Simulation summary

When a neutral Ti vacancy in TiNi7 (space group Fm-3m) (32-atom cell) is calculated with DFT (PBEsol), the density of states within about 0.4 eV of the Fermi level is 1.418 states/eV per atom, the spin polarisation near the Fermi level is -28.12 %, the net spin moment of the cell is 8.021 μB and the largest spin moment on one atom is 0.392 μB.
We ran HISS on rhombohedral MgYAu₄Zn₂ intermetallic (space group R-3m) and found that its density of states within about 0.4 eV of the Fermi level is 0.304 states/eV per atom.
When a neutral Sc-on-Zn antisite (site 4 of 4) in Mg3ScZn8 (space group P3m1) (36-atom cell) is calculated with DFT (LDA), the density of states within about 0.4 eV of the Fermi level is 0.391 states/eV per atom.
When triclinic In₄Ga₃Te₆Se (space group P-1) is calculated with optB86b-vdW, the density of states within about 0.4 eV of the Fermi level is 0.455 states/eV per atom.
When Mg2Pt3Ga2 (space group R-3m) is calculated with vdW-DF, the density of states within about 0.4 eV of the Fermi level is 0.233 states/eV per atom.
We ran r2SCAN+rVV10+SOC on the neutral Ag vacancy (VAg) (12-fold site) in monoclinic ScAg₈Zn₄ intermetallic (space group C2/m) (26-atom cell) and found that its density of states within about 0.4 eV of the Fermi level is 0.412 states/eV per atom.
We ran DFT (r2SCAN) on tetragonal Ru₆NiCu₂Al₅ intermetallic (space group P4mm) and found that its density of states within about 0.4 eV of the Fermi level is 0.883 states/eV per atom.
When Hg substituting for Au (next to 2 In, 4 Mg and 3 Y) in Mg2Y3Au3In (space group Cm) (1 in 9) is calculated with DFT (PBEsol), the density of states within about 0.4 eV of the Fermi level is 0.628 states/eV per atom.
We ran rev-vdW-DF2 on Ag2AuSn (space group P4/mmm) and found that its density of states within about 0.4 eV of the Fermi level is 0.310 states/eV per atom.
We ran hybrid DFT (HSE06) on orthorhombic Ba₂AuSn₃ intermetallic (space group Fmmm) and found that its density of states within about 0.4 eV of the Fermi level is 0.272 states/eV per atom.
When Pd3AgCu2 (space group P4/mmm) is calculated with rev-vdW-DF2, the density of states within about 0.4 eV of the Fermi level is 1.058 states/eV per atom.
We ran hybrid DFT (HSE06) on hexagonal calcium palladium germanide Ca₂Pd₆Ge₃ (space group P-62m) and found that its density of states within about 0.4 eV of the Fermi level is 0.372 states/eV per atom.
When Zr6Al2GaN3 (space group C2/m) is calculated with DFT (r2SCAN), the density of states within about 0.4 eV of the Fermi level is 0.359 states/eV per atom, the shear modulus (Hill average) is 84.76 GPa, the Young's modulus (Hill average) is 213.3 GPa, the energy of mixing from Zr2GaN and Zr2AlN in the R-3m structure is 4.771 meV/atom, the Poisson's ratio (Hill average) is 0.258 and the longitudinal speed of sound in a polycrystal is 6.553 km/s.
When Ti at the Mo position (Ti_{Mo}) in rhombohedral V₇Mo intermetallic (space group R-3m) (1 in 4) is calculated with DFT (r2SCAN), the density of states within about 0.4 eV of the Fermi level is 1.465 states/eV per atom.
We ran hybrid DFT (HSE06) on Cu at the Ag position (CuAg) in phi-AgIn₂ (space group I4/mcm) (1 in 8) and found that its density of states within about 0.4 eV of the Fermi level is 0.338 states/eV per atom.
When Ba2HgIn (space group Immm) is calculated with optB88-vdW, the density of states within about 0.4 eV of the Fermi level is 0.712 states/eV per atom.